| compound | case | functional | remark | electronic free energy relative to AbA BaB stacking with 3×10¹³ holes per cm² [meV per unit cell] | electronic free energy relative to AbA BaB stacking with 1×10¹³ holes per cm² [meV per unit cell] | electronic free energy relative to AbA BaB stacking with 0.3×10¹³ holes per cm² [meV per unit cell] | electronic free energy relative to AbA BaB stacking with no carriers [meV per unit cell] | electronic free energy relative to AbA BaB stacking with 0.3×10¹³ electrons per cm² [meV per unit cell] | electronic free energy relative to AbA BaB stacking with 1×10¹³ electrons per cm² [meV per unit cell] |
|---|---|---|---|---|---|---|---|---|---|
| antiparallel WS$_2$-on-MoS$_2$ heterobilayer with AbA CbC stacking | site letters run upward, anions uppercase, layers constrained to equal in-plane lattice constants, doped between two symmetric gate electrodes, Fermi statistics at 300 K, nuclei fixed | rev-vdW-DF2 with spin-orbit coupling | not checked against measurements | 18.13 | 18.07 | 18.00 | 17.97 | 18.00 | 18.15 |
| antiparallel bilayer of MoSe2 on WSe2 midway between AbA BaB and AbA CbC stacking | site letters run upward, anions uppercase, layers constrained to equal in-plane lattice constants, doped between two symmetric gate electrodes, Fermi statistics at 300 K, nuclei fixed | r2SCAN+rVV10 | not checked against measurements | 23.98 | 23.48 | 23.23 | 23.11 | 23.11 | 23.14 |